DFT results

With r2SCAN, we obtain for Li3VO4 (Pnma) a vanadium 3d occupation number per atom of 2.9, an occupied V 3d band center relative to the valence band maximum of -2.68 eV, an oxygen 2p occupation number per atom of 5.0 and an occupied O 2p band center relative to the valence band maximum of -1.57 eV. With r2SCAN+rVV10, we obtain for Cs4PbO4 (P21/c, #14) an oxygen 2p occupation number per atom of 5.1 and an occupied O 2p band center relative to the valence band maximum of -0.76 eV. Calculations on C2H7FeO8P (P21/c, #14) with r2SCAN+U+rVV10 yield an iron 3d occupation number per atom of 6.2, an occupied Fe 3d band center relative to the valence band maximum of -3.15 eV, a hydrogen 1s occupation number per atom of 0.4, an occupied H 1s band center relative to the valence band maximum of -8.54 eV, a carbon 2p occupation number per atom of 2.2 and an occupied C 2p band center relative to the valence band maximum of -7.11 eV. With r2SCAN, we obtain for Y2ZnSn (P21/m) an yttrium 4d occupation number per atom of 2.1, an EF-referenced center of mass of the occupied Y 4d partial DOS of -1.52 eV, a zinc 3d occupation number per atom of 9.9, an EF-referenced center of mass of the occupied Zn 3d partial DOS of -7.11 eV, a tin 5s occupation number per atom of 1.4 and an EF-referenced center of mass of the occupied Sn 5s partial DOS of -7.56 eV. With r2SCAN, we obtain for Pd2ZrSb (P63/mmc, #194) a palladium 4d occupation number per atom of 9.3, an EF-referenced center of mass of the occupied Pd 4d partial DOS of -3.65 eV, a zirconium 4d occupation number per atom of 2.9, an EF-referenced center of mass of the occupied Zr 4d partial DOS of -2.39 eV, an antimony 5s occupation number per atom of 1.5 and an EF-referenced center of mass of the occupied Sb 5s partial DOS of -10.38 eV. Calculations on Rb2UBr4Cl2 (C2/m, #12) with r2SCAN+U yield a rubidium 4p occupation number per atom of 6.0, an occupied Rb 4p band center relative to the valence band maximum of -10.14 eV, a uranium 6d occupation number per atom of 2.2, a uranium 5f occupation number per atom of 2.8, an occupied U 5f band center relative to the valence band maximum of -0.78 eV and a bromine 4p occupation number per atom of 5.4. Calculations on KInGa2I4 (P2/m, #10) with r2SCAN+rVV10 yield a potassium 3p occupation number per atom of 6.0, an occupied K 3p band center relative to the valence band maximum of -14.21 eV, an indium 5s occupation number per atom of 1.9, an occupied In 5s band center relative to the valence band maximum of -3.38 eV, an indium 5p occupation number per atom of 1.0 and a gallium 4s occupation number per atom of 2.0. Calculations on CsTl3Cl6 (P21/c) with r2SCAN+rVV10 yield a cesium 5p occupation number per atom of 6.0, an occupied Cs 5p band center relative to the valence band maximum of -6.75 eV, a thallium 6s occupation number per atom of 1.6, an occupied Tl 6s band center relative to the valence band maximum of -3.48 eV, a thallium 6p occupation number per atom of 0.9 and a chlorine 3p occupation number per atom of 5.5. Calculations on La6RuAu2O (P21/c, #14) with r2SCAN yield a gold 5d occupation number per atom of 9.5, an EF-referenced center of mass of the occupied Au 5d partial DOS of -4.99 eV, an oxygen 2p occupation number per atom of 4.8 and an EF-referenced center of mass of the occupied O 2p partial DOS of -4.83 eV. Calculations on Sr6InGe2 (Immm, #71) with r2SCAN yield a germanium 4p occupation number per atom of 4.0 and an EF-referenced center of mass of the occupied Ge 4p partial DOS of -1.24 eV. With r2SCAN, we obtain for HfZrNiCu (Amm2, #38) a copper 3d occupation number per atom of 9.6 and an EF-referenced center of mass of the occupied Cu 3d partial DOS of -3.92 eV. With r2SCAN, we obtain for MoCr4Ga (F-43m, #216) a molybdenum 4d occupation number per atom of 5.3, an EF-referenced center of mass of the occupied Mo 4d partial DOS of -2.59 eV, a chromium 3d occupation number per atom of 5.2, an EF-referenced center of mass of the occupied Cr 3d partial DOS of -2.34 eV, a gallium 4s occupation number per atom of 1.0 and an EF-referenced center of mass of the occupied Ga 4s partial DOS of -7.96 eV.